{"compound": "Al2 As5 Ga5 Sb2", "space_group": "R3m", "system": "+3% uniaxial strain along [0001]", "method": "r2SCAN", "average transverse strain [%]": -0.511}
{"compound": "Au2 Cr1 Ni1", "space_group": "I-4m2", "system": "-3.6% uniaxial strain along [110]", "method": "PBEsol", "average transverse strain [%]": 1.052}
{"compound": "C7 Nb2 Ta3 V2", "space_group": "R3m", "system": "+2.4% uniaxial strain along [0001]", "method": "r2SCAN", "average transverse strain [%]": -0.611}
{"compound": "Al2 Cu1 Ti2", "space_group": "R3m", "system": "-2% uniaxial strain along [0001]", "method": "r2SCAN", "average transverse strain [%]": 0.459}
{"compound": "Ge2 Ir1 La1 Mg1", "space_group": "I-4m2", "system": "+1.2% uniaxial strain along [001]", "method": "r2SCAN", "average transverse strain [%]": -0.354}
{"compound": "Ge2 Te3", "space_group": "P-31m", "system": "+1.5% uniaxial strain along [0001]", "method": "r²SCAN+rVV10", "average transverse strain [%]": -0.200}
{"compound": "Co1 Fe6 Mn1", "space_group": "P4/mmm", "system": "-1.5% uniaxial strain along [001]", "method": "PBEsol", "average transverse strain [%]": 0.536}
{"compound": "1T-NbSe2", "system": "-1.2% uniaxial strain along [1-100]", "method": "r²SCAN+D3(BJ)", "average transverse strain [%]": 0.256}
{"compound": "Al4 C1 N3 Ti8", "space_group": "P-3m1", "system": "-3% uniaxial strain along [1-100]", "method": "r2SCAN", "average transverse strain [%]": 0.609}
{"compound": "Nb1 V5", "space_group": "P-3m1", "system": "-1% uniaxial strain along [0001]", "method": "r2SCAN", "average transverse strain [%]": 0.415}
{"compound": "delta-Sb2Te", "system": "-1.5% uniaxial strain along [11-20]", "method": "r²SCAN+D3(BJ)", "average transverse strain [%]": 0.617}
{"compound": "Nb2PtCo3", "space_group": "R-3m", "system": "-1% uniaxial strain along [1-100]", "method": "r2SCAN", "average transverse strain [%]": 0.301}
{"compound": "Ag1 In1 Sr6", "space_group": "I4/mmm", "system": "-0.75% uniaxial strain along [110]", "method": "r2SCAN", "average transverse strain [%]": 0.230}
{"compound": "β-MoSi2", "space_group": "P6222", "system": "-3% uniaxial strain along [0001]", "method": "HSE06", "average transverse strain [%]": 0.815}
{"compound": "Ag1 Eu1 F1 Te1", "space_group": "P4/nmm", "system": "+1.5% uniaxial strain along [110]", "method": "PBEsol", "average transverse strain [%]": -0.534}
{"compound": "ilmenite-type ZnSnO3", "system": "-1% uniaxial strain along [0001]", "method": "r2SCAN", "average transverse strain [%]": 0.218}